DFT results

| crystal | space group | theory | remark | result |
|---|---|---|---|---|
| CaLa2O4 | Fd-3m, No. 227 | PBEsol | - | reciprocal of the direction-averaged inverse hole effective mass 2.355 m₀; isotropic shear modulus μ (Hill approximation) 36.16 GPa; E_Hill 96.42 GPa; elastic modulus C11 137.5 GPa; elastic modulus C12 75.95 GPa |
| Al4N3P | Cm, No. 8 | r2SCAN | - | reciprocal of the direction-averaged inverse hole effective mass 0.402 m₀ |
| Hf2Pt2AlSb | I-42d, No. 122 | PBEsol | doubtful | reciprocal of the direction-averaged inverse hole effective mass 0.596 m₀ |
| YFI2 | P63/mmc, No. 194 | vdW-DF3-opt1 | - | reciprocal of the direction-averaged inverse hole effective mass 0.624 m₀; isotropic shear modulus μ (Hill approximation) 15.31 GPa; E_Hill 39.15 GPa; elastic modulus C11 87.74 GPa; elastic modulus C12 35.93 GPa |